Relaxed structures from a DFT study of BF3 adsorbed on bare InP(110)

They can include metastable forms and reference structures, such as a clean host or a free molecule. Learned potentials proposed many of the starting structures, and made any amorphous part.

A slab (BF3In30P30), relaxed in r2SCAN+rVV10 with the first 24 atoms held:
64
Lattice="12.4857 0 0 0 11.7716 0 0 0 26" pbc="T T F"
P 2.082 1.655 5
P 6.243 1.657 5.001
P 10.404 1.655 5
P 2.081 7.543 5.002
P 6.243 7.545 5.001
P 10.405 7.543 5.002
In 0 0.414 5.651
In 4.163 0.413 5.651
In 8.323 0.413 5.651
In 0 6.3 5.651
In 4.162 6.301 5.651
In 8.323 6.301 5.651
In 2.083 2.927 7.23
In 6.243 2.928 7.231
In 10.403 2.927 7.23
In 2.08 8.813 7.234
In 6.243 8.815 7.232
In 10.406 8.813 7.234
P 0 4.403 7.308
P 4.162 4.407 7.311
P 8.323 4.407 7.311
P 0 10.293 7.313
P 4.161 10.292 7.313
P 8.325 10.292 7.313
P 2.08 7.334 9.339
In 4.171 0.045 9.373
In 8.324 0.024 9.393
In 12.478 0.046 9.373
P 2.082 1.537 9.402
P 6.248 1.535 9.403
P 10.399 1.535 9.402
In 4.184 5.871 9.402
In 8.323 5.856 9.416
In 12.463 5.867 9.399
P 6.255 7.376 9.389
P 10.394 7.374 9.39
In 2.081 8.863 11.365
P 4.17 10.297 11.402
P 12.477 10.296 11.402
P 0.005 4.417 11.514
P 4.158 4.418 11.515
P 8.324 4.368 11.514
In 6.246 8.826 11.52
In 10.402 8.825 11.52
P 8.324 10.299 11.464
In 2.081 2.906 11.606
In 6.222 2.884 11.618
In 10.426 2.884 11.618
In 8.324 6.299 13.127
In 0.065 0.258 13.234
In 4.097 0.259 13.234
In 8.324 0.388 13.178
In 4.269 6.324 13.152
In 12.38 6.323 13.151
P 2.081 7.533 13.571
P 2.081 1.634 13.805
P 6.201 1.561 13.815
P 10.447 1.56 13.815
P 6.287 7.61 13.799
P 10.361 7.609 13.799
F 0.93 9.96 14.578
F 3.231 9.959 14.579
B 2.081 9.211 14.89
F 2.079 8.765 16.161

A slab (BF3In30P30), relaxed in r2SCAN+rVV10 with the first 24 atoms held:
64
Lattice="12.4857 0 0 0 11.7716 0 0 0 26" pbc="T T F"
P 2.082 1.655 5
P 6.243 1.657 5.001
P 10.404 1.655 5
P 2.081 7.543 5.002
P 6.243 7.545 5.001
P 10.405 7.543 5.002
In 0 0.414 5.651
In 4.163 0.413 5.651
In 8.323 0.413 5.651
In 0 6.3 5.651
In 4.162 6.301 5.651
In 8.323 6.301 5.651
In 2.083 2.927 7.23
In 6.243 2.928 7.231
In 10.403 2.927 7.23
In 2.08 8.813 7.234
In 6.243 8.815 7.232
In 10.406 8.813 7.234
P 0 4.403 7.308
P 4.162 4.407 7.311
P 8.323 4.407 7.311
P 0 10.293 7.313
P 4.161 10.292 7.313
P 8.325 10.292 7.313
P 6.243 7.334 9.338
In 0.001 0.025 9.393
In 4.154 0.045 9.373
In 8.334 0.045 9.373
P 2.077 1.535 9.403
P 6.244 1.536 9.402
P 10.411 1.535 9.403
In 0 5.852 9.414
In 4.139 5.87 9.402
In 8.346 5.87 9.402
P 2.068 7.374 9.39
P 10.418 7.374 9.39
In 6.244 8.863 11.363
P 4.154 10.296 11.401
P 8.333 10.296 11.401
P 0.001 4.367 11.514
P 4.167 4.418 11.515
P 8.32 4.417 11.515
In 2.077 8.826 11.519
In 10.409 8.825 11.52
P 0 10.299 11.464
In 2.104 2.884 11.62
In 6.243 2.905 11.606
In 10.385 2.883 11.62
In 0.003 6.298 13.126
In 4.228 0.257 13.234
In 8.26 0.257 13.234
In 0.002 0.387 13.179
In 4.057 6.324 13.152
In 8.435 6.323 13.151
P 6.246 7.531 13.569
P 2.125 1.559 13.816
P 6.244 1.632 13.805
P 10.364 1.559 13.816
P 2.039 7.611 13.799
P 10.452 7.609 13.799
F 5.094 9.954 14.577
F 7.395 9.955 14.579
B 6.245 9.205 14.887
F 6.244 8.757 16.158
